* LiNbRhTl (space group F-43m): r2SCAN net moment 0.00 μB per atom
* Sc3Ru4Sn (space group Im-3m): r2SCAN net moment 0.00 μB per atom